| Crystal | Case | Theory | Remark | ΔG_PC relative to isolated reactants (T = 25 °C) [kJ mol⁻¹] |
|---|---|---|---|---|
| aqueous cleavage of the Hf-O bond of Hf(OH)3-OAl(OH)2(H2O) (a cluster model of doped or mixed HfO2) by HF2⁻ | 3 further explicit waters, etchant at 1 mol/L, a path on which the metal first binds the new group | ωB97M-V/SMD//B3LYP-D4 | this method missed its lab check; includes the metal's uptake of water; the metal may hold too few waters; forms with a further bridge, which can be much lower, were left out | -131.8 |
| HF-mediated Si–N bond breaking with H₃O⁺ participation in the Si(NHSiH₃)₂F-NHSiH₃ cluster model of SiN_x in aqueous media | 3 further explicit waters, etchant at 1 mol/L, its parts already together, associative path | r²SCAN-D4/SMD//B3LYP-D4 | this method missed its lab check | -72.0 |
| aqueous cleavage of the Si-N bond of SiCl(OH)2-NHSiH3 (a cluster model of nitride with leftover Cl) by acid hydrolysis with H3O⁺ | 3 further explicit waters, etchant at 1 mol/L, associative path | DLPNO-CCSD(T)/CBS//B3LYP-D4 plus ωB97M-V/SMD solvation | this method missed its lab check | -26.0 |
| Si(NH₂)₂F-NHSiH₃ + H₃PO₄ reaction in water (Si–N bond breaking, silicon nitride cluster model) | no further explicit waters, etchant at 1 mol/L, associative path | r²SCAN-D4/SMD//B3LYP-D4 | this method missed its lab check | -70.7 |
| aqueous cleavage of the Si-O bond of Si(OH)2-O in the ring Si(OH)2O(Si(OH)2O)3 (a cluster model of SiO2) by HF with H3O⁺ | 3 further explicit waters, etchant at 1 mol/L, its parts already together, associative path | ωB97M-V/SMD//B3LYP-D4 | this method missed its lab check | -4.3 |
| aqueous cleavage of the Si-Si bond of SiH3-SiH3 (a cluster model of silicon) by F⁻ | 3 further explicit waters, etchant at 1 mol/L, associative path | ωB97M-V/C-PCM//B3LYP-D4 | this method missed its lab check | -48.1 |
| aqueous cleavage of the Hf-O bond of Hf(OH)3-OZr(OH)3 (a cluster model of doped or mixed HfO2) by HF with H3O⁺ | 3 further explicit waters, etchant at 1 mol/L, its parts already together, a path on which the metal first binds the new group | r²SCAN-D4/SMD//B3LYP-D4 | this method missed its lab check; includes the metal's uptake of water; the metal may hold too few waters; forms with a further bridge, which can be much lower, were left out | -163.2 |
| aqueous-phase hydrolysis of the B-O linkage by water in the B(OH)₂-OB(OH)₂ cluster representing B₂O₃ | 3 further explicit waters, in pure water, associative path | ωB97M-V/C-PCM//B3LYP-D4 | this method missed its lab check | 5.9 |
| the aqueous cleavage of the Si-Si bond of SiH(SiH3)(OH)-SiH3 (a cluster model of silicon) by OH⁻ | 3 further explicit waters, etchant at 1 mol/L, associative path | DLPNO-CCSD(T)/CBS//B3LYP-D4 plus ωB97M-V/SMD solvation | this method missed its lab check | -98.7 |
| HF₂⁻ attack on a Si(OSiH₃)₃-OH cluster representing SiO₂ with Si–O bond rupture in aqueous medium | 3 further explicit waters, etchant at 1 mol/L, associative path | LC-ωPBE-D3(BJ)/SMD//B3LYP-D4 | this method missed its lab check | 10.4 |
| HF₂⁻ attack on an In(OH)F(H₂O)-NHIn(OH)₂(H₂O) cluster representing InN with In–N bond rupture in aqueous medium | 3 further explicit waters, etchant at 1 mol/L, a path on which the metal first binds the new group | PBE0-D3(BJ)/SMD//B3LYP-D4 | this method missed its lab check; includes the metal's uptake of water; the metal may hold too few waters; forms with a further bridge, which can be much lower, were left out | -39.0 |
| the aqueous cleavage of the In-Sb bond of In(OH)2(H2O)-SbH2 (a cluster model of InSb) by H3PO4 | 3 further explicit waters, etchant at 1 mol/L, a path on which the metal first binds the new group | PBE0-D3(BJ)/SMD//B3LYP-D4 | this method missed its lab check; includes the metal's uptake of water; the metal may hold too few waters | 20.6 |
| Sn–O bond-breaking step in the wet etching of SnO₂ (modeled by the Sn(OH)₃-OSn(OH)₃ cluster) by aqueous HO₂⁻ with retention of the etchant's O–O bond | 3 further explicit waters, etchant at 1 mol/L, a path on which the metal first binds the new group | ωB97M-V/C-PCM//B3LYP-D4 | this method missed its lab check; includes the metal's uptake of water; the metal may hold too few waters; forms with a further bridge, which can be much lower, were left out | -113.1 |
| HF₂⁻ attack on a SiH₂F-GeH₃ cluster representing SiGe with Si–Ge bond rupture in aqueous medium | 3 further explicit waters, etchant at 1 mol/L, associative path | r²SCAN-D4/SMD//B3LYP-D4 | this method missed its lab check | -99.9 |
| HF₂⁻-induced Si–Si cleavage of Si(SiH₃)(OH)F-SiH₃ in water (cluster model for Si) | 3 further explicit waters, etchant at 1 mol/L, associative path | r²SCAN-D4/SMD//B3LYP-D4 | this method missed its lab check | -123.6 |
| reaction Sn(CH₃)(OH)₂-OSn(OH)₂CH₃ + NH₃ (aqueous Sn–O cleavage, tin-oxo resist cluster model) | 3 further explicit waters, etchant at 1 mol/L, a path on which the metal first binds the new group | PBE0-D3(BJ)/SMD//B3LYP-D4 | this method missed its lab check; includes the metal's uptake of water; the metal may hold too few waters; forms with a further bridge, which can be much lower, were left out | -9.4 |